PET-OMAD-S (machine-learned potential) predicts that Hf6CN3 (Pm) (+1.5% biaxial strain in the (100) plane) has an E(ε) − E(0) of 8.023 meV/atom and an average in-plane normal stress (+ tensile, − compressive) of 6.009 GPa.
GGA-PBEsol predicts that Li2BiNbO6 (R3, no. 146) (-1.5% biaxial strain in (0001), no Poisson relaxation) has an E(ε) − E(0) of 4.708 meV/atom and an average in-plane normal stress (+ tensile, − compressive) of -4.114 GPa.
GGA-PBEsol gives NaMg14Nb (P-6m2) (+1.5% biaxial strain in the (11-20) plane) (remark: doubtful) an E(ε) − E(0) of 1.653 meV/atom.
r²SCAN+D3(BJ) predicts that cristobalite-type BPO4 (I-4) (+0.75% biaxial strain in the (001) plane) has an E(ε) − E(0) of -0.070 meV/atom and an average in-plane normal stress (+ tensile, − compressive) of 0.679 GPa.
GGA-PBEsol gives Ba2ZrTiO6 (P4/mmm, no. 123) (uniaxially strained by +0.8% along [110]) an E(ε) − E(0) of 0.618 meV/atom and a uniaxial stress (+ tensile, − compressive) of 2.028 GPa.
PET-OMat-S (machine-learned potential) gives stannite Cu2MnSnS4 (+2.25% (001) biaxial strain) an E(ε) − E(0) of 4.443 meV/atom and an average in-plane normal stress (+ tensile, − compressive) of 1.512 GPa.
DFT-LDA gives MoSSe (P63mc, no. 186) (+2.25% (0001) biaxial strain) an E(ε) − E(0) of 14.10 meV/atom and an average in-plane normal stress (+ tensile, − compressive) of 5.536 GPa.
PET-MAD-S 1.6 (machine-learned potential) gives ordered Hg0.25Zn0.75Te (Amm2, no. 38) (uniaxially strained by -1% along [010]) an E(ε) − E(0) of 0.542 meV/atom and a uniaxial stress (+ tensile, − compressive) of -0.571 GPa.